At the HSE06 on r²SCAN geometries level, an O atom (bonded to 4 Zn; 3.90 Å from the defect) at an O vacancy holding two H (charge +2; as one H on metal and a hydroxyl; the missing O was bonded to 3 In; nearest metals In at 2.1 Å, In at 2.2 Å, In at 2.9 Å, Zn at 3.5 Å and In at 3.6 Å) in In-Zn-O in the amorphous phase (In:Zn at. ratio 1:5) (remark: such values missed their lab check; a learned potential made the glass) shows a ¹⁷O quadrupole coupling C_Q (eQV_zz/h) of 2.06 MHz.
According to a mean-field microkinetic model on RPBE//rev-vdW-DF2 (worse than guessing on published processes), an AB-type thermal ALD process for Ir on Ir(111) (A = Ir(C2H4)2(acac), B = O2) (doses: 10 Pa for 2 s then 100 Pa for 10 s, with 5 s purges, acac: acetylacetonate) (remark: this model missed its lab check; the model has no sink for the precursor's carbon, so any that stays limits growth; etching; that may be false, as this functional puts deposition too far uphill; etching may be this functional's error) has a net number of Ir atoms deposited per unit area per cycle at 100 °C of -40 atoms/nm², a net number of Ir atoms deposited per unit area per cycle at 200 °C of -1300 atoms/nm², a net number of Ir atoms deposited per unit area per cycle at 300 °C of -12000 atoms/nm² and a net number of Ir atoms deposited per unit area per cycle at 400 °C of -49000 atoms/nm².
According to PBEsol ΔSCF on r²SCAN+rVV10 geometries, an Al atom (in C4H10Al; bonded to 2 C, and to Si of the surface) of the adsorbed product of the step Si-H* + AlEt3 → Si-AlEt2* + C2H6 on Si(100)-(2×1) with the dangling bond of every dimer atom saturated by one H (surface concentration Γ = 0.85 nm⁻²) (remark: not checked against measurements; the product may have lower forms) has an Al 2p3/2 core-level shift relative to Al bonded to 3 C in gas-phase AlEt3 of -1.06 eV.
According to rev-vdW-DF2, Cl transfer from adsorbed SiCl2I2 to the Si/Ti-terminated C54-TiSi2(131) surface (unit cell with a < b < c) to give SiClI2* and Cl* (remark: this method missed its lab check; it probably has a faster way to split) has an apparent activation barrier, referenced to the gas-phase reactant of -2.66 eV.
At the scalar-relativistic PBE0 level, an isolated neutral Ti–Cs atom pair (ΔE = E_pair − ΣE_atom, lowest electronic state identified) (remark: not checked against measurements) shows an interaction energy at a separation of 1.3 Å of 57.08 eV, an interaction energy at a separation of 1.4 Å of 39.70 eV, an interaction energy at a separation of 1.5 Å of 27.61 eV, an interaction energy at a separation of 1.6 Å of 18.99 eV, an interaction energy at a separation of 1.8 Å of 8.834 eV and an interaction energy at a separation of 2 Å of 3.958 eV.
According to a collision-limit estimate on ωB97M(2)//PBE0-D3(BJ), the gas-phase reaction GeEtCl3 → GeCl3 + Et (remark: not checked against measurements) has a log10 of an upper bound on the high-pressure rate constant in s⁻¹ at 200 °C of -16.5, a log10 of an upper bound on the high-pressure rate constant in s⁻¹ at 300 °C of -10.2 and a log10 of an upper bound on the high-pressure rate constant in s⁻¹ at 400 °C of -5.7.
At the scalar-relativistic PBE0 level, an isolated pair of neutral Ar and Pt atoms (lowest electronic state found, relative to the separate atoms) (remark: not checked against measurements; lacks spin-orbit coupling, which matters here) shows an interaction energy at a separation of 1 Å of 141.7 eV, an interaction energy at a separation of 1.1 Å of 89.48 eV, an interaction energy at a separation of 1.2 Å of 57.11 eV, an interaction energy at a separation of 1.3 Å of 36.41 eV, an interaction energy at a separation of 1.4 Å of 22.96 eV and an interaction energy at a separation of 1.5 Å of 14.21 eV.
At the RPBE//rev-vdW-DF2 level, the reaction cyclo[C(CH3)(NCH3)N(CH3)Si]* → SiC(CH3)(NCH3)2* on Ru(10-11) (remark: a pose with a barely broken bond is lower; only an estimate, as no saddle converged; further bonds break past the saddle) shows an activation energy from the adsorbed reactant of 1.99 eV.
According to HSE06 ΔSCF on r²SCAN+rVV10 geometries, a surface Hf atom (bonded to 6 O, and to N of the adsorbate; 1.3 Å below the adsorbate-free surface's top heavy atom; one of 2 alike) beside the adsorbed product of the step SiMe3(NMe2) → SiMe3* + NMe2* on clean monoclinic HfO2(-111) surface (surface concentration Γ = 0.76 nm⁻²) (remark: its lab check passed, but had no case like this; the product may have lower forms; less sure for a transition metal in a compound) has a ΔEB(Hf 4f7/2) relative to the substrate line of -0.09 eV.
At the HSE06-D3(BJ)//r²SCAN+rVV10 level, the reaction [C2H5O]* + HfCl4 → Cl* + [C2H5O]HfCl3 at a full inhibitor layer of ethanol (bound by EtOH + OH* → C2H5O* + H2O; 5.4 per nm²) on amorphous Al2O3 with 7.2 OH per 100 Å² of surface (surface cell area 1.11 nm²) (remark: not checked against measurements; from a constrained structure, not a true saddle; one patch of a glass that a learned potential made; the slab has a lower form) shows a saddle-point energy relative to the isolated reactants of -0.54 eV and an activation barrier from the adsorbed state of 0.48 eV.
At the scalar-relativistic r²SCAN level, an isolated neutral Te–Tl atom pair (ΔE = E_pair − ΣE_atom, lowest electronic state identified) (remark: not checked against measurements) shows an interaction energy at a separation of 0.4 Å of 9007.3 eV, an interaction energy at a separation of 0.45 Å of 6320.6 eV, an interaction energy at a separation of 0.5 Å of 4594.5 eV, an interaction energy at a separation of 0.6 Å of 2589.4 eV, an interaction energy at a separation of 0.7 Å of 1506.3 eV and an interaction energy at a separation of 0.8 Å of 912.4 eV.
At the PBE0-D3(BJ)/SMD//B3LYP-D4 level, the breaking of the Si-Si bond by OH⁻ in aqueous solution (silicon below its native oxide modeled as the cluster Si(OSiH3)3-SiH3) (3 additional explicit water molecules, 1 M etchant, associative mechanism) (remark: this method missed its lab check; in ωB97M-V/SMD it lies below a neighboring minimum, so is no barrier from that side) shows a free energy of the H-transfer transition state TS3 relative to the isolated reactants at 25 °C of -10.4 kJ mol⁻¹.
At the rev-vdW-DF2 level, the surface reaction HCOOH(ads) + O(ads) → HCOO(ads) + OH(ads) on Mo(110) bearing 10.7 preadsorbed O per nm² (supercell area of 1.12 nm²) (remark: this method missed its lab check on clean surfaces' barriers; the layer has a lower arrangement that the search missed) shows a reverse reaction barrier with respect to separately adsorbed products of 0.84 eV and a coverage-induced shift of the transition-state energy from its clean-surface value, both relative to the gas phase of 1.04 eV.
According to r²SCAN-D4//ωB97X-D3(BJ), the gas-phase EI fragmentation pathway NiBr(NH2) + e⁻ → [NiBr]⁺ + NH2 + 2e⁻ (remark: not checked against measurements; a ground state's spin is unsure) has a thermodynamic threshold (T = 0 K) of 11.91 eV.
According to r²SCAN-D4/SMD//B3LYP-D4 with no outer waters, the substitution of C5H5N for H2O in aqueous [Zn(H2O)6]²⁺ to form [Zn(C5H5N)(H2O)5]²⁺ (ligand, in any protonation state: pyridine) (remark: the same calculation in ωB97M-V/SMD missed its lab check; the method's mean absolute error on like measurements is 8.8 log units) has a log10 K_assoc at T = 25 °C of 2.0.
At the r2SCAN level, an O atom (bonded to 1 In and 2 Ga; 3.87 Å from the defect) at interstitial H (charge -1; as a hydroxyl; nearest metals Zn at 2.5 Å, In at 2.7 Å, In at 2.7 Å, Zn at 3.1 Å and In at 3.3 Å) in low-density amorphous InGaZnO4 (5.24 g/cm³) (remark: not checked against measurements; a learned potential made the glass; it may ionize in a larger cell; metals trap two of the electrons, and in HSE06 such forms are almost never as stable as charge +1; includes a lasting rearrangement of the glass; without the cell's charged background, about 0.2 eV higher per unit of positive charge; with the core hole its sign may differ) shows an initial-state oxygen 1s core-electron binding energy minus its mean value in the film without defects of 0.56 eV and a defect-induced initial-state shift in the O 1s binding energy of the same atom of 0.02 eV.